DFT results

Calculations on O vacancy close to the Ge(001)/HfO2 interface (1.1 Å into the amorphous HfO2 from interface 2, the lower (001) face of Ge against HfO2, at a site bonded to 1 Ge + 1 Hf) with HISS (remark: one site in one model; one charge is only metastable; the same calculation in HSE06 missed its lab check) yield a transition level above valence band of Ge (-1/-2) of 1.73 eV.

With HSE06 hybrid DFT, we obtain for a Ge dangling bond (backed by three O) near the interface of GeO2 on Ge(110) (2.0 Å into the amorphous GeO2 from interface 2) (remark: one site in one model; one charge is only metastable; this method missed its lab check) a transition level above valence band of Ge (+1/0) of -0.03 eV.